DFT results

According to DFT (r2SCAN), orthorhombic Zn(SeCN)$_2$ (Fdd2) has a net magnetization of 0.00 μ_B/atom.

According to DFT (r2SCAN), LaBeSi (P-6m2) has a net magnetization of 0.24 μ_B/atom.

At the r²SCAN+rVV10 level, trigonal AgI (P3m1) shows a net magnetization of 0.00 μ_B/atom.

At the r²SCAN+rVV10 level, orthorhombic BaHgGeS$_4$ (Ama2) shows a net magnetization of 0.00 μ_B/atom.